r2SCAN predicts that a normal Si–Si bond plus one extra F atom near the interface of SiO2 with strain-relaxed Si0.5Ge0.5(001) (d_int = 0.7 Å (in Si0.5Ge0.5, from interface #2)) (remark: one site in one model; the passivant doesn't stay bonded at the defect; the same calculation in HSE06 missed its lab check) has a (+1/-1) charge transition level above the VBM of Si0.5Ge0.5 of 0.15 eV.